DFT results

Compound & System & Method & Remark & (0/-1) charge transition level above the VBM of 4H-SiC [eV] \\
\hline
V_O near the SiO$_{2}$/4H-SiC(11$\bar{2}$0) interface & 1.7 Å from interface 2 in a-SiO$_{2}$, coordinated by 2 Si & r2SCAN meta-GGA & one site in one model; one charge is only metastable; the same calculation in HSE06 missed its lab check & 2.94 \\